First-principles data

Calculations on Ca3LaRhO6 [R-3c, No. 167] with r²SCAN yield a splitting of the top two valence bands of 0.06 eV. Calculations on NaGaOSe [Pmc21] with r²SCAN yield a splitting of the top two valence bands of 0.00 eV. With r2SCAN+rVV10, we obtain for ordered Cs0.5Rb0.5Se [P-62m, No. 189] a splitting of the top two valence bands of 0.00 eV. Calculations on C13H17N3O4 [P-1, No. 2] with r2SCAN+rVV10 yield a splitting of the top two valence bands of 0.00 eV. With r²SCAN, we obtain for TlTiSbO6 [P312, No. 149] a splitting of the top two valence bands of 0.04 eV. Calculations on Rb2Tl2SnBr6 [C2/m, No. 12] with r2SCAN+rVV10 yield a splitting of the top two valence bands of 0.68 eV. With r²SCAN, we obtain for AgCuF4 [C2/c, No. 15] a splitting of the top two valence bands of 0.00 eV. Calculations on C6H6NO6P [P21, No. 4] with r2SCAN+rVV10 yield a splitting of the top two valence bands of 0.02 eV.